bare Ge(100), with buckled dimers (p(2×2)), band of the C-H stretch of CH3 bonded to N (the 2nd highest in wavenumber of 3 such; 2 modes per cell) at the reacting site after the step Hf(NMe2)4 → Hf(NMe2)3* + NMe2*, 1.3 nm² cell / GGA-PBEsol (remark: not checked against measurements; another conformer than in r2SCAN+rVV10; the product may have lower forms) / infrared intensity I⊥ (per cell, field perpendicular to the surface plane) 2.6 km/mol
Al(111) (clean surface), ordered monolayer of the thiol C7H8S (R-SH → RS* + ½ H2, R = benzyl), grafting density 4.84 molecules/nm², 2 per simulation cell / rev-vdW-DF2 (remark: this kind of calculation missed its lab check; such tilts were far too large) / avg. tail tilt vs. surface normal 15.5 deg
alpha-Al2O3 in R-3c, Pt on Al's site, charge -2, spin 1/2, about C1 symmetry / PBEsol on HSE06 geometries (remark: this charge is never the stable one) / N↑ − N↓ summed over all Al atoms 0.02 electrons / N↑ − N↓ summed over all O atoms 0.32 electrons / N↑ − N↓ summed over all Pt atoms 0.65 electrons
cleavage of the Ge–Ge bond in Ge(GeH3)(OH)2-GeH3 (Ge cluster model) by F⁻ in aqueous solution, with 2 extra explicit water molecules and 1 M etchant, via a direct route with no adduct, other than the lowest route identified / ωB97M-V/SMD//B3LYP-D4 (remark: this method missed its lab check; ωB97M-V's barriers for Ge and SiGe are far above those from measured etch rates) / Gibbs free energy barrier at 25 °C (largest rise from the reactants or any preceding minimum) 106.6 kJ/mol
gaseous [GaF3]2, name: gallium trifluoride dimer / binary-encounter-Bethe (BEB) theory on G0W0 levels//ωB97X-D3(BJ) (remark: this method missed its lab check) / total electron-impact ionization cross section at the peak 11.8 Å²
Si on Ga's site with added H near the interface of Al2O3 on GaN(0001), interface 1 (Al2O3 on Ga-polar GaN(0001)), 6.1 Å into the GaN / r²SCAN (remark: one site in one model; one charge is only metastable; the passivant doesn't stay bonded at the defect; the same calculation in HSE06 missed its lab check) / thermodynamic charge transition level ε(+2/+1) referenced to the GaN valence band maximum 2.78 eV
amorphous Ga-Zn-O with Ga:Zn = 1:2, O atom (bonded to 2 Ga and 1 Zn; 2.78 Å from the defect) at an O vacancy holding two H (charge 0; as two H on metals; the missing O was bonded to 2 Ga and 1 Zn; nearest metals Zn at 1.7 Å, Ga at 2.3 Å, Ga at 2.3 Å, Zn at 3.4 Å and Ga at 3.4 Å) / r²SCAN (remark: not checked against measurements; a learned potential made the glass; with the core hole its sign may differ) / O 1s XPS binding energy shift (initial-state approximation) referenced to the mean of all O sites in the defect-free film -0.04 eV / ΔEB(O 1s, initial state) with respect to the same site in the defect-free cell 0.02 eV
a-In–Ga–Zn–O with cation ratio In:Ga:Zn = 2:1:2, O atom (bonded to 1 In, 1 Ga and 2 Zn; 3.07 Å from the defect) at interstitial H (charge -1; as a hydroxyl; nearest metals Zn at 2.5 Å, In at 2.7 Å, In at 2.8 Å, In at 3.0 Å and Zn at 3.1 Å) / LAK on r2SCAN geometries (remark: such values missed their lab check; a learned potential made the glass; metals trap two of the electrons, and in HSE06 such forms are almost never as stable as charge +1; includes a lasting rearrangement of the glass) / ¹⁷O NMR quadrupolar coupling parameter C_Q 2.46 MHz
surface decomposition of CH3N(CH2)CH2CH2N(CH3)CH3* to CH3N(CH)CH2CH2N(CH3)CH3* + H* on the Al termination of Ni2Al3(10-11) / harmonic transition-state theory on optB88-vdW//rev-vdW-DF2 (remark: the same calculation in rev-vdW-DF2 missed its lab check on barriers; the barrier may be too low, as DFT didn't follow the whole path) / log10 of the forward rate constant in s⁻¹ at 200 °C 2.7 / log10 of the forward rate constant in s⁻¹ at 300 °C 4.8 / log10 of the forward rate constant in s⁻¹ at 400 °C 6.2 / lg(k_rev/s⁻¹) at 300 °C, site-normalised, unit coverages 3.8
uncoated GaN(10-10) substrate, ordered monolayer of the carboxylic acid C5H10O2 (R-COOH → RCOO* + H*, R = butyl, H* on a surface anion), grafting density 4.06 molecules/nm², 2 per simulation cell / r2SCAN+rVV10 on rev-vdW-DF2 geometries (remark: this kind of calculation missed its lab check; such changes were mostly too negative) / work function shift relative to the uncoated surface, from the vacuum potential step in the absence of band bending -0.89 eV
amorphous InGaZnO4 (cooled at 3 K/ps), Ga atom (bonded to 4 O; 2.89 Å from the defect) at an O vacancy holding one H (charge -1; as H on metal; the missing O was bonded to 1 In, 1 Ga and 1 Zn; nearest metals Ga at 1.6 Å, In at 1.9 Å, Zn at 1.9 Å, Ga at 3.2 Å and In at 3.5 Å) / r²SCAN (remark: such values missed their lab check; a learned potential made the glass; metals trap two of the electrons, and in HSE06 such forms are almost never as stable as charge +1; includes a lasting rearrangement of the glass) / ⁷¹Ga quadrupolar coupling constant C_Q 11.1 MHz / quadrupolar asymmetry parameter ηQ 0.20
RuSi in Pm-3m, vacancy-assisted palladium migration, substitutional on the Ru site, paired with V_Ru / PBEsol on r2SCAN geometries (remark: the same calculation in r2SCAN missed its lab check; may not be converged with the cell's size; an upper bound) / extrinsic diffusion activation energy (fixed vacancy concentration) 3.53 eV